Compound; Space group; System; Functional; Remark; Result
anatase TiO2 with 1 Ba for Ti and 1 O vacancy in 16 formula units; -; lowest arrangement found, stress-free, space group P1, the ideal anatase cell's axes a ≤ b; GGA-PBEsol; "not checked against measurements; the anatase cell is partly reconstructed"; "lattice constant a 3.770 Å; lattice parameter b 3.817 Å; unit-cell dimension c 9.706 Å; cell volume divided by the number of formula units 34.89 Å^3; largest departure of a unit-cell angle from 90° 1.9 °"
zinc blende Al0.75Sc0.25N with La on 2.08% of the cation sites; -; stress-free, one quasi-random Al35Sc12LaN48 cell; DFT-LDA; not checked against measurements; E − Ewz 105.7 meV per formula unit
gas-phase reaction CoCl2(C2H4) → CoCl2 + C2H4; -; -; r2SCAN-D4//PBE0-D3(BJ); this method missed its lab check; BDE at 298 K 72.2 kJ/mol
a-ZrO2; -; one Kr atom, at one cell's bottleneck, in a ring of 5 Zr and 5 O atoms, centred 1.12 Å from the nearest atom of the undisturbed glass, closest contact Kr to O 2.48 Å, at the transition state; r2SCAN+rVV10; "a learned potential made the glass; bonds of the glass change; one of the path's saddles is unconfirmed, so the barrier may be too low; a lower path may be missing"; "largest harmonic wavenumber of the guest species with the host immobilized 270 cm^-1; 2nd highest harmonic normal-mode frequency of the gas species with the glass network fixed 130 cm^-1"
the reaction Mo(PhMe)* → Mo* + PhMe* on Mo(110); -; -; harmonic transition-state theory on RPBE//rev-vdW-DF2; -; "log10 of the forward rate constant in s⁻¹ at 200 °C 9.7; log10 of the forward rate constant in s⁻¹ at 300 °C 10.3; log10 of the forward rate constant in s⁻¹ at 400 °C 10.7; log10 of the site-normalized backward rate constant in s⁻¹ at unit coverages, 300 °C 8.1"
amorphous InGaZnO4; -; "O atom (bonded to 1 In, 1 Ga and 1 Zn; 3.13 Å from the defect) at interstitial H (charge -1; as H on metal; nearest metals In at 1.9 Å, In at 2.0 Å, Zn at 3.3 Å, Zn at 3.3 Å and Ga at 3.3 Å)"; HSE06 on r2SCAN geometries; "such values missed their lab check; a learned potential made the glass; usually not the lowest form at this charge"; ¹⁷O quadrupolar coupling constant C_Q 6.20 MHz
BN; F-43m; Si on B's site next to interstitial H, in its lowest form at each charge; DD-r2SCAN; not checked against measurements; "Ω_rel at q = 0 9.5 Å^3; rate of change of formation energy with (001) in-plane biaxial tensile strain at charge 0 -382 meV/%; strain derivative of the defect formation energy for uniaxial stress along [110] (tensile strain positive), charge state 0, minimum over defect orientations -220 meV/%; strain sensitivity of the defect formation energy under [110] uniaxial tensile stress, signed maximum over orientations (q = 0) -166 meV/%"
WSi2; I4/mmm; Sn on Si's site at the stacking fault on (110), with a shift of 1/4[1-11]; r²SCAN; -; "Bader charge on Sn at the site closest to the fault plane 0.25 e; nearest-neighbour distance of Sn at the site closest to the fault plane 2.66 Å; net atomic charge of Sn from Bader analysis, far from the fault 0.25 e; distance between Sn and its closest neighboring atom, far from the fault 2.646 Å; relaxation volume at a bulk-like site far from the fault plane 9.3 Å^3"
crystalline InGaZnO4 (R3m) at a substitutional Ti doping level of 1.4×10²¹/cm³ (Zn-site fraction 11.1%); -; crystal with Ga and Zn in separate layers, periodic array of neutral dopants, at the undoped r2SCAN lattice, no spin-orbit coupling; TASK on r2SCAN geometries; "not checked against measurements; the Fermi level is uncertain"; height of the Fermi level above the conduction band bottom 1.215 eV
OH-terminated amorphous HfO2 (6.7 OH nm⁻²); -; "reaction [C5H9O2]* + HfCp(NMe2)3 → NMe2* + [C5H9O2]Hf(C5H5)(NMe2)2* (HfCp(NMe2)3 = (cyclopentadienyl)tris(dimethylamido)hafnium) at a full inhibitor layer of pivalic acid (bound by tBuCOOH + OH* → C5H9O2* + H2O; 3.3 per nm²), less one molecule per cell,, 1.19 nm² cell"; HSE06-D3(BJ)//r2SCAN+rVV10; "not checked against measurements; an unconfirmed saddle; one patch of a glass that a learned potential made"; "apparent activation energy relative to the separated reactants 0.85 eV; surface reaction barrier starting from the adsorbed state 2.01 eV"
HfO2/SiO2 on Si(001) (model 2); -; "Si atom (bonded to 3 Si at 2.37 to 2.42 Å; 0.0 Å from the defect's centre; 0.3 Å into the Si from the Si/SiO2 interface at the channel's lower face) at a Si dangling bond (backed by three Si) (charge -1; 0.3 Å into the Si from the Si/SiO2 interface at the channel's lower face) in a stack"; r2SCAN ΔSCF on HSE06 geometries; "atoms' shifts narrowly missed their lab check; one small model of the interface; the frozen core made Si's shifts 12% too large in test molecules"; Si 2p XPS chemical shift from the mean binding energy inside the defect-free silicon -1.42 eV
α-quartz SiO2; P3221; C on Si's site, charge +1, C1 symmetry, local vibrational mode: the 2nd highest of 2; PBEsol at r2SCAN's lattice; its lab check passed, but had no case like this; harmonic wavenumber 1479 cm^-1
Hf(NMe2)4 adsorbed on Ge(100)-(2×1), with one OH and one H on each dimer, and every OH on the same side of the row; -; coverage 0.78 per nm², intact; ωB97M-V//r2SCAN+rVV10; "not checked against measurements; at best metastable, as a reacted form is lower in r2SCAN+rVV10"; adsorbate binding energy Eb (more negative = stronger binding) -1.36 eV
HfZrO4 (hafnium zirconate); Pc; C incorporated on the O sublattice neighboring a vacancy on the O sublattice, polar orthorhombic phase, Hf and Zr in alternate (001) planes, charge -1, spin 1/2, on the O site with 1 Hf and 2 Zr at a mean 2.11 Å and the O site with 2 Hf and 2 Zr at a mean 2.19 Å, about C1 symmetry, nucleus: Hf with 6 O at 2.09 to 2.29 Å and 1 C at 2.15 Å, 6.14 Å from the atom with the most spin; PBEsol on HSE06 geometries; "this charge is never the stable one; the isotropic part lacks core polarization"; "¹⁷⁷Hf Fermi contact hyperfine interaction 40.1 MHz; axial part (A∥ − A_iso)/2 of the ¹⁷⁷Hf hyperfine tensor 1.45 MHz"
the gas-phase ligand exchange ZrCl4 + SiH3N(CH3)2 → Zr(N(CH3)2)Cl3 + SiH3Cl; -; -; CCSD(T)//ωB97X-D3(BJ); "not checked against measurements; its basis overbinds saddles with such heavy atoms, so the barrier is probably too low"; enthalpy of the singlet transition state relative to the separated reactants at 298 K 19.6 kJ/mol
amorphous In-Zn-O with In:Zn = 1:3; -; "O atom (neighbours Zn at 1.88 Å (which has 4 O), Zn at 2.02 Å (5 O), Zn at 2.06 Å (4 O), In at 2.32 Å (4 O); 3.4 Å from the defect) at an O vacancy (charge 0; the missing O was bonded to 1 In and 3 Zn; nearest metals Zn at 1.7 Å, In at 1.9 Å, Zn at 1.9 Å, Zn at 2.2 Å and Zn at 3.0 Å)"; r2SCAN with half a core hole; "such values missed their lab check; a learned potential made the glass; it may ionize in a larger cell"; "defect-induced shift of the same atom's O K-edge onset -0.05 eV; O K-edge XAS spectral centroid relative to that of the same atom in the absence of the defect 0.08 eV"
free pair of neutral helium and niobium atoms; -; lowest electronic state found, relative to the separate atoms; scalar-relativistic ωB97M-V; not checked against measurements; "potential energy of interaction with the atoms 0.7 Å apart 74.09 eV; potential energy of interaction with the atoms 0.8 Å apart 46.84 eV; potential energy of interaction with the atoms 0.9 Å apart 30.40 eV; potential energy of interaction with the atoms 1 Å apart 19.84 eV; potential energy of interaction with the atoms 1.1 Å apart 12.83 eV; potential energy of interaction with the atoms 1.2 Å apart 8.203 eV"
Rh(CH2CHCH2)* → Rh(CH2CHCH)* + H* on Rh(111); -; -; rev-vdW-DF2; -; "breaking C-H bond distance at the TS 1.62 Å; transition-state imaginary-mode wavenumber with immobile slab atoms, sign dropped 771 cm^-1; net Bader charge on the adsorbate in the activated complex -0.12 e; ΔE_ZPE‡ for the forward reaction -0.20 eV"
Cu(110) slab, initially bare, with Cl surface coverage of 16.7 atoms per square nanometre; -; 0.72 nm² cell; r2SCAN+rVV10; a rebuilt layer, which a real surface needn't reach; "pre-modification mean Bader charge of surface Cu that becomes bonded to 1 added Cl 0.00 e; avg. Bader partial charge, surface Cu carrying 1 added Cl, after modification 0.19 e; average initial length of the Cu–Cu back bonds left unbroken by the modification, for surface Cu atoms that bond to 1 added Cl 2.519 Å; dbb(Cu–Cu), mean over intact back bonds, after modification, surface Cu bonded to 1 added Cl 2.514 Å"
wurtzite zinc monoxide; P6_3mc; B incorporated on the Zn sublattice, charge +1, no free-carrier scattering, 1e20 defects/cm³, averaged over directions; PBEsol (partly with r2SCAN force constants) + T-matrix and Boltzmann transport; "the same calculation in r2SCAN missed its lab check on dopants that give free carriers; the defect's scattering is probably a little low"; "κph at T = 200 K 52.8 W/(m·K); κph at T = 400 K 25.6 W/(m·K); κph at T = 600 K 16.2 W/(m·K)"
silicon (100)-(2×1) surface in which every dimer carries one OH group and one hydrogen atom (OH always on the same side of the row); -; reaction O-H* + SiMe3(NMe2) → O-SiMe3* + HNMe2 (SiMe3(NMe2) = (dimethylamino)trimethylsilane), 1.18 nm² cell; rev-vdW-DF2//r2SCAN+rVV10; not checked against measurements; "reaction energy with the products still adsorbed, referenced to the separated reactants -1.22 eV; E(separated products) − E(separated reactants) -0.91 eV; gaseous product desorption energy 0.31 eV"
gas-phase reaction SbMe2(OH) → SbMe2 + OH; -; -; a collision-limit estimate on r2SCAN-D4//PBE0-D3(BJ); not checked against measurements; "log10 of the upper limit to the high-pressure-limit rate constant (s⁻¹) at 200 °C -19.7; log10 of the upper limit to the high-pressure-limit rate constant (s⁻¹) at 300 °C -13.2; log10 of the upper limit to the high-pressure-limit rate constant (s⁻¹) at 400 °C -8.7"
free pair of neutral iron and lead atoms; -; lowest electronic state found, relative to the separate atoms; scalar-relativistic MP2; "not checked against measurements; lacks spin-orbit coupling, which matters here"; "potential energy of interaction with the atoms 1.1 Å apart 124.1 eV; potential energy of interaction with the atoms 1.2 Å apart 81.43 eV; potential energy of interaction with the atoms 1.8 Å apart 5.342 eV; potential energy of interaction with the atoms 2 Å apart 1.622 eV; potential energy of interaction with the atoms 2.2 Å apart 0.043 eV; potential energy of interaction with the atoms 2.4 Å apart -0.683 eV"
near-interface Si dangling bond with three N back-bonds at Si3N4 on both polar faces of Al0.25Ga0.75N; -; 5.1 Å into the amorphous Si3N4 from interface 2, the N face, (000-1), of Al0.25Ga0.75N against Si3N4, total charge 0, reaction: Si• + HF → Si-F + H; HISS + transition-state theory with a kT/h prefactor; "one path at one site in one model; a higher saddle may be missing; more than one step, with one saddle converged; not checked against measurements"; "decadic logarithm of the ZPVE-corrected rate constant of the reverse reaction in s⁻¹ at 125 °C 2.6; decadic logarithm of the ZPVE-corrected rate constant of the reverse reaction in s⁻¹ at 400 °C 7.0"